{"compound": "InS", "system": "ultrathin sheet, under an in-plane biaxial strain of -0.75%", "method": "PET-OMat-S (machine-learned potential)", "strain-induced change in total energy [meV/atom]": 0.875, "avg. in-plane σ_2D (tension > 0) [N/m]": -0.569}
{"compound": "cubic GeSb", "space_group": "Fm-3m, no. 225", "system": "(001)-plane biaxial strain: +3%, cell clamped out of plane", "method": "RPBE+SOC", "remark": "doubtful: it includes the strain energy of another functional's geometry", "strain-induced change in total energy [meV/atom]": 5.929}
{"compound": "cubic O3W", "space_group": "Pm-3m, no. 221", "system": "(001) biaxial strain, ε = -1%", "method": "PBE", "strain-induced change in total energy [meV/atom]": 6.640, "average in-plane stress (σ_xx + σ_yy)/2 (tensile > 0) [GPa]": -6.959}
{"compound": "rhombohedral C3Ge2Si3Sn2", "space_group": "R3m, no. 160", "system": "(0001) biaxial strain, ε = +1%", "method": "PBEsol", "strain-induced change in total energy [meV/atom]": 2.401, "average in-plane stress (σ_xx + σ_yy)/2 (tensile > 0) [GPa]": 2.306}
{"compound": "ordered PbS0.5Se0.5", "system": "ultrathin sheet, under an in-plane biaxial strain of +2%", "method": "PBE", "strain-induced change in total energy [meV/atom]": 6.080, "avg. in-plane σ_2D (tension > 0) [N/m]": 0.954}
{"compound": "cubic BaO3Ti", "space_group": "Pm-3m, no. 221", "system": "(001) biaxial strain, ε = -0.8%", "method": "PBEsol", "strain-induced change in total energy [meV/atom]": 2.027, "average in-plane stress (σ_xx + σ_yy)/2 (tensile > 0) [GPa]": -2.950}
{"compound": "orthorhombic NbSi4Ti", "space_group": "Amm2, no. 38", "system": "-3% strain applied along the [001] axis", "method": "PET-OMat-S (machine-learned potential)", "strain-induced change in total energy [meV/atom]": 7.483, "uniaxial stress (tension positive) [GPa]": -5.566}
{"compound": "monoclinic Hf4N7NbZr2", "space_group": "C2/m, no. 12", "system": "+3% [001] uniaxial strain, lateral dimensions fixed", "method": "MACE-MPA-0 (machine-learned potential)", "strain-induced change in total energy [meV/atom]": 12.87, "uniaxial stress (tension positive) [GPa]": 11.25}
{"compound": "hexagonal SZn", "space_group": "P63mc, no. 186", "system": "(0001) biaxial strain, ε = -0.8%", "method": "Stillinger-Weber (force field)", "strain-induced change in total energy [meV/atom]": 0.885, "average in-plane stress (σ_xx + σ_yy)/2 (tensile > 0) [GPa]": -0.940}
{"compound": "orthorhombic ordered Ge0.5Si0.5O2", "space_group": "Cmmm, no. 65", "system": "-2% strain applied along the [001] axis", "method": "PBEsol", "strain-induced change in total energy [meV/atom]": 5.824, "uniaxial stress (tension positive) [GPa]": -10.70}
{"compound": "tetragonal O6Pb2SnTi", "space_group": "I4mm, no. 107", "system": "(001) biaxial strain, ε = -1%", "method": "PBEsol", "strain-induced change in total energy [meV/atom]": 2.030, "average in-plane stress (σ_xx + σ_yy)/2 (tensile > 0) [GPa]": -2.393}
{"compound": "akimotoite (MgSiO3)", "space_group": "R-3", "system": "+2% uniaxial strain along [0001], other dimensions held", "method": "PBEsol", "strain-induced change in total energy [meV/atom]": 3.692, "uniaxial stress (tension positive) [GPa]": 6.603}
{"compound": "tetragonal CaIn2Si2", "space_group": "P4mm, no. 99", "system": "(001) biaxial strain, ε = -1%", "method": "AM05", "strain-induced change in total energy [meV/atom]": 1.833, "average in-plane stress (σ_xx + σ_yy)/2 (tensile > 0) [GPa]": -1.085}
{"compound": "trigonal GeMoO6Sr", "space_group": "P312, no. 149", "system": "(11-20) biaxial strain, ε = -1.5%", "method": "PET-OMAD-S+D3(BJ) (machine-learned potential)", "strain-induced change in total energy [meV/atom]": 2.676, "average in-plane stress (σ_xx + σ_yy)/2 (tensile > 0) [GPa]": -2.158}
{"compound": "trigonal Hf2SSe5Zr", "space_group": "P3m1, no. 156", "system": "(0001) biaxial strain, ε = -0.8%", "method": "MACE-MPA-0+D3(BJ) (machine-learned potential)", "strain-induced change in total energy [meV/atom]": 1.276, "average in-plane stress (σ_xx + σ_yy)/2 (tensile > 0) [GPa]": -1.094}
{"compound": "tetragonal CNNb2", "space_group": "P4/mmm, no. 123", "system": "[001], [110] shear strain component = +3%", "method": "PET-OMat-S (machine-learned potential)", "strain-induced change in total energy [meV/atom]": 3.043, "shear stress τ [GPa]": 2.910}
{"compound": "trigonal HfSSe", "space_group": "P3m1, no. 156", "system": "+1.5% strain applied along the [1-100] axis", "method": "rev-vdW-DF2", "strain-induced change in total energy [meV/atom]": 2.087, "uniaxial stress (tension positive) [GPa]": 1.917}
{"compound": "orthorhombic PdS2", "space_group": "Pbca, no. 61", "system": "(001) biaxial strain, ε = -1.5%", "method": "rev-vdW-DF2", "strain-induced change in total energy [meV/atom]": 3.693, "average in-plane stress (σ_xx + σ_yy)/2 (tensile > 0) [GPa]": -2.381}
{"compound": "CuIn4", "space_group": "I4/mmm", "system": "+1.5% uniaxial strain along [100]", "method": "PET-OMAD-S (machine-learned potential)", "strain-induced change in total energy [meV/atom]": 0.476, "uniaxial stress (tension positive) [GPa]": 0.435}
{"compound": "rhombohedral CdO6Si2Zn", "space_group": "R3, no. 146", "system": "(0001) biaxial strain, ε = +4.5%", "method": "PET-OMat-S (machine-learned potential)", "strain-induced change in total energy [meV/atom]": 54.61, "average in-plane stress (σ_xx + σ_yy)/2 (tensile > 0) [GPa]": 17.02}
{"compound": "rhombohedral CdCl2", "space_group": "R-3m, no. 166", "system": "(0001)-plane biaxial strain: +3%, cell clamped out of plane", "method": "PBE+D3(BJ)", "strain-induced change in total energy [meV/atom]": 9.989, "average in-plane stress (σ_xx + σ_yy)/2 (tensile > 0) [GPa]": 1.996}
{"compound": "rhombohedral AgAl", "space_group": "R-3m, no. 166", "system": "-1% strain applied along the [1-100] axis", "method": "EAM (force field)", "strain-induced change in total energy [meV/atom]": 0.537, "uniaxial stress (tension positive) [GPa]": -1.055}
{"compound": "monoclinic Ge2NiPd3Si2", "space_group": "Pm, no. 6", "system": "(001)-plane biaxial strain: +2%, cell clamped out of plane", "method": "MACE-MPA-0 (machine-learned potential)", "strain-induced change in total energy [meV/atom]": 9.636, "average in-plane stress (σ_xx + σ_yy)/2 (tensile > 0) [GPa]": 4.906}
{"compound": "C", "system": "ultrathin sheet, +4% in-plane uniaxial strain perpendicular to the shortest lattice vector, other dimensions fixed", "method": "AM05", "strain-induced change in total energy [meV/atom]": 43.11, "uniaxial stress as force per unit width (positive for tension) [N/m]": 12.89}
{"compound": "3R-CuInO2", "system": "(0001) biaxial strain, ε = -1%", "method": "PET-OMat-S (machine-learned potential)", "strain-induced change in total energy [meV/atom]": 1.569, "average in-plane stress (σ_xx + σ_yy)/2 (tensile > 0) [GPa]": -1.793}
{"compound": "NaCl-type BaS", "system": "-1% strain applied along the [110] axis", "method": "AM05", "strain-induced change in total energy [meV/atom]": 0.589, "uniaxial stress (tension positive) [GPa]": -0.581}
{"compound": "orthorhombic Al8CoNi7", "space_group": "Pmmm, no. 47", "system": "(001) biaxial strain, ε = -0.5%", "method": "MACE-MPA-0 (machine-learned potential)", "strain-induced change in total energy [meV/atom]": 0.321, "average in-plane stress (σ_xx + σ_yy)/2 (tensile > 0) [GPa]": -0.849}
{"compound": "monoclinic AlAsInSb", "space_group": "Pm, no. 6", "system": "+2.25% strain applied along the [100] axis", "method": "PBE+D3", "strain-induced change in total energy [meV/atom]": 3.333, "uniaxial stress (tension positive) [GPa]": 1.618}
{"compound": "monoclinic GePt2Ru2Si3", "space_group": "Pm, no. 6", "system": "(001) biaxial strain, ε = +3%", "method": "PET-OMAD-S (machine-learned potential)", "strain-induced change in total energy [meV/atom]": 24.19, "average in-plane stress (σ_xx + σ_yy)/2 (tensile > 0) [GPa]": 8.575}
{"compound": "wurtzite CdSe", "space_group": "P63mc, no. 186", "system": "(0001) biaxial strain, ε = -0.75%", "method": "Stillinger-Weber (force field)", "strain-induced change in total energy [meV/atom]": 1.128, "average in-plane stress (σ_xx + σ_yy)/2 (tensile > 0) [GPa]": -0.875}
{"compound": "monoclinic Ni3Sb2Sn2", "space_group": "C2/m, no. 12", "system": "[010], [100] shear strain component = +0.75%", "method": "SevenNet-0 (machine-learned potential)", "strain-induced change in total energy [meV/atom]": 0.058, "shear stress τ [GPa]": 0.128}
{"compound": "CuTaS3", "space_group": "Pnma", "system": "+0.5% biaxial strain in the (001) plane", "method": "r2SCAN", "strain-induced change in total energy [meV/atom]": 0.444, "average in-plane stress (σ_xx + σ_yy)/2 (tensile > 0) [GPa]": 0.598}